W(CO)6 adsorbed on bare Pt(111), coverage 0.94 per nm², intact by vdW-DF2 (remark: at best metastable, as a reacted form is lower in r2SCAN+rVV10) => shortest bond from adsorbate C to surface Pt 2.00 Å